compound, symmetry, case, theory, remark, result
TiTaMo2, #123, same cell size and shape as TiTaRu2, DFT-PBE, -, ρ0λ within the basal plane 4.865 10⁻¹⁶ Ω m²; ρλ along the c-axis 5.227 10⁻¹⁶ Ω m²
trisodium thioantimonite, #161, -, PET-OMAD-S (machine-learned potential), -, Voigt–Reuss–Hill shear modulus 16.03 GPa; modulus of elasticity (Hill average) 39.94 GPa; single-crystal elastic constant C11 54.43 GPa; single-crystal elastic constant C12 20.64 GPa; single-crystal elastic constant C13 15.55 GPa; single-crystal elastic constant C33 32.79 GPa
lithium monoboride, #194, "+6.75% shear, axes [0001] and [1-100]", DFT-PBE, -, density of electronic states g(E) within roughly 0.2 eV on either side of the Fermi level 0.143 states/eV per atom; E_strain 1.058 meV atom⁻¹; τ 0.454 GPa
Pb2ZrTiO6, R3m, -, DFT-PBEsol, -, calculated direct band gap 2.708 eV
In3P2As, #21, +0.5% uniaxial strain parallel to [010], DFT-PBE, -, lattice parameter a 6.024 Å; unit cell dimension b 18.18 Å; unit-cell edge length c 6.027 Å; mass per unit volume 4.844 g/cm^3; avg. NN distance rNN 2.601 Å; shortest In–neighbor distance in the first coordination shell 2.588 Å
WMoSe2Te2, Cm, -1.2% uniaxial strain along [010], rev-vdW-DF2, -, lattice parameter a 28.14 Å; unit cell dimension b 3.376 Å; unit-cell edge length c 5.914 Å; mass per unit volume 8.377 g/cm^3; avg. NN distance rNN 2.604 Å; shortest Mo–neighbor distance in the first coordination shell 2.543 Å
Lu2Pd2Sn, #127, same cell size and shape as Lu2Pd2Pb, DFT-r2SCAN, -, avg. NN distance rNN 2.859 Å; mean Sn-site bond distance (CN = 14) 3.313 Å
TiMoS4, P-6m2, "+3% biaxial strain in the (0001) plane, other dimensions held", GFN1-xTB (tight binding), doubtful: it relaxed to a cell whose proportions differ from the given one's by over 8%, E_strain 18.01 meV atom⁻¹; average in-plane stress (tensile positive) 4.917 GPa